Task: estimate the r2SCAN-D4/SMD//B3LYP-D4 result for the aqueous cleavage of the Si-H bond of Si-H at a corner of a ten-atom cage cut from silicon and capped with H, as on a (111) face (a cluster model of silicon) by NH2O⁻ (3 further explicit waters, etchant at 1 mol/L, associative path) (remark: this method missed its lab check).
Answer: Gibbs energy of activation at 25 °C taken as the largest increase from the reactants or any preceding minimum 98.4 kJ/mol and log10 of the per-bond transition state theory rate in s⁻¹ at 25 °C in 1 M etchant -4.4

Task: estimate the r2SCAN+rVV10 result for the etch step (*O)2SiF2 + HF(g) → (*O)SiF3 + *OH (HF breaking the Si-O back bond, with a neighbouring group of the surface as the proton's relay; once the site has reacted with 1 HF) on amorphous SiO2 with 1.4 × 10¹⁴ free OH groups/cm² (1.45 nm² slab cell, reaction at the Si with starting bonds of 1.58 and 1.58 Å to F and 1.59 and 1.61 Å to O, of which the 1.61 Å one is cleaved) (remark: one patch of a glass that a learned potential made; one site of one small amorphous model; the surface is metastable, as it has a lower form).
Answer: pre-reaction highest occupied energy level of the slab with respect to vacuum -8.19 eV and E_LUMO (slab, before reaction, vs. vacuum) -2.19 eV

Task: estimate the PBEsol on HSE06 geometries result for a substitutional selenium impurity (Se_C) in carbon (Fd-3m) (charge +1, spin 1/2, about Cs symmetry, nucleus: C with 3 C at 1.50 to 1.53 Å and 1 Se at 1.79 Å, 1.79 Å from the atom with the most spin).
Answer: isotropic ¹³C hyperfine coupling constant 56.5 MHz, ¹³C anisotropic hyperfine parameter b (A∥ = a + 2b) 11.2 MHz and net spin within the atom's Voronoi cell 0.097 electrons

Q: What does r2SCAN molecular dynamics give for one impact of a neutral 25 eV Ar atom on hydroxylated (-111) surface of monoclinic HfO2, with 2.3 terminal and 2.3 bridging OH per nm² (incident along the normal, aimed at a point 0.1 Å from the highest Hf atom, on a line that passes 1.78 Å from O 0.7 Å below the top and 0.10 Å from Hf 1.7 Å below the top, slab at 0 K, at the moment of the greatest force on the projectile) (remark: one trajectory, not a mean)?
A: The F_projectile is 73.5 eV/Å, the distance from the impinging particle to its closest hafnium neighbor is 1.57 Å and the height of the topmost host atom minus that of the projectile is 0.20 Å.

Task: estimate the HSE06 result for O-site N with added H close to the a-HfO2/a-In2O3 interface (at a depth of 2.3 Å in amorphous In2O3 from interface 1) (remark: one site in one model; includes a wider rearrangement of the stack; the passivant doesn't stay bonded at the defect; not checked against measurements).
Answer: binding energy with respect to atomic H (positive = exothermic binding), q = +4 → +4 2.70 eV and binding energy with respect to atomic H (positive = exothermic binding), q = +3 → +3 3.74 eV

Q: What does HSE06 give for gallium incorporated on the zirconium sublattice (Ga_Zr) in monoclinic zirconium dioxide (charge +1, spin 1, about C1 symmetry, nucleus: O with 1 Ga at 1.89 Å and 2 Zr at 2.14 to 2.15 Å, 2.62 Å from the atom with the most spin) (remark: a lower, rearranged state exists)?
A: The p-projected spin magnetization within the atom's PAW sphere is 0.066 electrons.

Task: estimate the LC-ωPBE-D3(BJ)/SMD//B3LYP-D4 result for H3O⁺-assisted hydrolysis of Y(OH)2(H2O)–OY(OH)2(H2O) (a cluster mimicking Y2O3) at the Y–O bond in water (hydrolytic pathway, 1 M etchant, 3 added explicit waters) (remark: this method missed its lab check; includes the metal's uptake of water; the metal may hold too few waters; forms with a further bridge, which can be much lower, were left out).
Answer: relative Gibbs free energy of the Y–O cleavage TS at 25 °C (separated reactants = 0) -83.4 kJ/mol and Gibbs energy ΔG of the post-reactive complex relative to the reactants at infinite separation (25 °C) -98.1 kJ/mol

Q: What does r2SCAN give for an O atom (bonded to 1 In and 3 Zn; 3.20 Å from the defect) at an O vacancy holding two H (charge 0; as two H on metals; the missing O was bonded to 1 In and 3 Zn; nearest metals In at 2.0 Å, Zn at 2.1 Å, Zn at 2.1 Å, Zn at 2.3 Å and In at 3.3 Å) in amorphous In-Zn oxide (In:Zn = 1:3) (remark: not checked against measurements; a learned potential made the glass; with the core hole its sign may differ)?
A: The initial-state ΔBE(O 1s) vs. the O mean in the defect-free film is 0.07 eV and the initial-state ΔBE(O 1s) vs. the same atom without the defect is -0.02 eV.

Task: estimate the ωB97M-V//r2SCAN+rVV10 result for the reaction Zn(Me2amd)2* → Zn(Me2amd)2(g) (Me2amd = N,N'-dimethylacetamidinate) at the added Zn atom (originally bonded to 5 F) on ZnF2(110) with one added ZnF2 unit (in-plane supercell area: 1.65 nm2) (remark: not checked against measurements).
Answer: desorption energy (E_des) of the etch product 3.30 eV

Task: estimate the HSE06 result for molybdenum incorporated on the silicon sublattice (Mo_Si) in 4H-silicon carbide (4H polytype, charge 0, spin 1, on the quasi-cubic site of Si, about C3v symmetry, nucleus: C with 4 Si at 1.87 to 1.90 Å, 4.76 Å from the atom with the most spin, mean of 6 alike).
Answer: isotropic ¹³C hyperfine coupling constant 1.24 MHz, ¹³C anisotropic hyperfine parameter b (A∥ = a + 2b) 0.17 MHz and net spin within the atom's Voronoi cell 0.001 electrons

Task: estimate the HSE06 result for Al2SiO5/GaN(0001) interface with a nearby oxygen vacancy (Al2SiO5/GaN interface #2 (N-polar, (000-1)), 1.1 Å on the amorphous Al2SiO5 side) (remark: one site in one model; a metastable level; this method missed its lab check).
Answer: energy of the +1/0 transition level relative to the valence-band edge of GaN 1.83 eV

Task: estimate the harmonic transition-state theory on rev-vdW-DF2 result for the elementary step CoCl2* + SiCl3* → CoCl* + SiCl4* on Co/Si-terminated CoSi2(110) (remark: this method missed its lab check on barriers; the saddle is only one stage's, and another may be higher; a much lower path may exist; DFT didn't follow the whole path).
Answer: common logarithm of the rate constant of the forward reaction in s⁻¹ per site, at 200 °C and unit coverages -9.5, common logarithm of the rate constant of the forward reaction in s⁻¹ per site, at 300 °C and unit coverages -5.5, common logarithm of the rate constant of the forward reaction in s⁻¹ per site, at 400 °C and unit coverages -2.7 and log10 k_b (s⁻¹ per site, unit coverages) at 300 °C -5.1

Task: estimate the transition-state theory on r2SCAN+rVV10 result for the reaction Si-O + H2S → Si-SH + H-O of one molecule with one Si-O bond in SiCO glass without hydrogen (carbon content 9 at.%, represented by Si42C10O64) (single typical site: bond length 1.63 Å, Si under attack with 4 O neighbors, departing O with 2 Si neighbors and a bond angle of 134°) (remark: not checked against measurements; the glass is a bond-switching model; may be several orders of magnitude too high; no tunnelling or back reaction).
Answer: lg k at 25 °C (rate constant k in s⁻¹, reactant molecule already beside the bond) -38.2 and log₁₀ of the pseudo-first-order rate constant per bond in s⁻¹, in equilibrium with gas at 1 bar and 25 °C -38.3

Q: What does LC-ωPBE-D3(BJ)/SMD//B3LYP-D4 give for the aqueous cleavage of the Si-H bond of SiH2(OH)-H by F⁻ (3 further explicit waters, etchant at 1 mol/L, associative path) (remark: this method missed its lab check; the change with temperature is unreliable)?
A: The log10 of the per-bond transition state theory rate in s⁻¹ at 80 °C in 1 M etchant is -3.1.

Q: What does HISS + one-dimensional multiphonon theory with HSE06 coupling give for W on Ge's site in rutile GeO2 (P42/mnm) (net spin 1 μB at charge +1 and 2 μB at charge 0) (remark: other routes probably dominate; depends on where the coupling is taken; such values missed their lab check badly, and real capture can be far faster)?
A: The direct nonradiative multiphonon electron capture cross section at T = 300 K, initial charge state +1 is 1.7e-18 cm².

Q: What does r2SCAN give for an O atom (bonded to 2 In and 2 Zn; to 1 In and 2 Zn without the defect; 3.04 Å from the defect) at interstitial H (charge -1; as a hydroxyl; nearest metals Zn at 2.5 Å, In at 2.6 Å, In at 2.6 Å, Zn at 2.7 Å and In at 2.9 Å) in amorphous In-Zn-O with In:Zn = 2:1 (remark: not checked against measurements; a learned potential made the glass; it may ionize in a larger cell; metals trap two of the electrons, and in HSE06 such forms are almost never as stable as charge +1; includes a lasting rearrangement of the glass; without the cell's charged background, about 0.2 eV higher per unit of positive charge; with the core hole its sign may differ)?
A: The initial-state ΔBE(O 1s) vs. the O mean in the defect-free film is -0.03 eV and the initial-state ΔBE(O 1s) vs. the same atom without the defect is 0.34 eV.